Calculated properties

At the LDA level, MoWReS5Te (Cm) shows a calculated band gap of 0.00 eV.
According to HSE06, AuBaSi2Ge (I4mm) has a calculated band gap of 0.00 eV.
At the DD-PBE0 level, RuMg2H6 (Fm-3m) shows a calculated band gap of 4.91 eV.
At the HSE06 level, AuK2I (Fm-3m) shows a calculated band gap of 2.93 eV.
According to HSE06, Ga2CuAsS2 (I-4m2) has a calculated band gap of 1.14 eV.
According to HSE06, CaCdF4 (I41/amd) has a calculated band gap of 6.58 eV.
According to HSE06, BiEr2N2 (I4/mmm) has a calculated band gap of 0.00 eV.
At the HSE06 level, Zn2PbBeS4 (I-42m) shows a calculated band gap of 1.73 eV.
According to DD-RSH-CAM, GaAgSO5 (C2/c) has a calculated band gap of 6.09 eV.
According to r²SCANh, Mg4P2O (I4/mmm) has a calculated band gap of 2.47 eV.
According to r2SCAN, BiAl2SbTe4 (P2/m) has a calculated band gap of 0.00 eV.
At the HSE06 level, HgZn3Mg2O6 (C2) shows a calculated band gap of 1.83 eV.
According to HSE06, Bi2Sb4O8Se (P-1) (with the lattice vectors of Bi2Sb4O8S) has a calculated band gap of 2.68 eV.
According to HSE06, CaWO4 (I41/a) (+3.38% shear strain between [110] and [001]) has a calculated band gap of 5.82 eV.
According to PBE0@PBE, Zn3S2Se (P3m1) (+3% biaxial strain parallel to (0001)) has a calculated band gap of 3.33 eV.
According to HSE06, FeInSrF6 (P3m1) has a calculated band gap of 2.24 eV.